Q: What does r2SCAN give for Ni2RhZn (I4/mmm)?
A: The unscreened plasma energy of free electrons is 4.72 eV, the least unscreened plasma energy over polarisations is 4.09 eV, the plasmonic quality −ε1/ε2 at 633 nm is 0.41, the sunlight absorbed by an opaque piece is 33 %, the daylight through a 10 nm film is 17 % and the width of hyperbolic range is 0.00 eV.

Task: estimate the r2SCAN+rVV10 result for Rb2CePaTe4 (P2/m).
Answer: mean Bader basin volume (Rb) 29.8 Å³, mean Bader basin volume (Ce) 23.4 Å³, mean Bader basin volume (Pa) 25.1 Å³ and mean Bader basin volume (Te) 50.7 Å³

Q: What does r2SCAN give for Y4InSi3 (Pmm2)?
A: The plasma frequency is 3.45 eV, the rms Fermi velocity is 4.53 ×10⁵ m/s, the resistivity times mean free path is 19.3 ×10⁻¹⁶ Ω m², the lowest plasma frequency is 1.87 eV, the highest plasma frequency is 5.04 eV and the resistivity times mean free path along best axis is 8.86 ×10⁻¹⁶ Ω m².

Task: estimate the r2SCAN result for Ba3Lu2O6 (I4/mmm).
Answer: mean electron effective mass 1.10 electron masses